optB88-vdW run on HfMoN₂ in #187, biaxial ε_∥ = +0.5%, (11-20) plane finished: D(E) averaged from about 0.2 eV below to about 0.2 eV above E_F = 0.652 states/eV per atom, strain energy per atom = 0.937 meV/atom, ⟨σ_∥⟩ (tension positive) = 2.589 GPa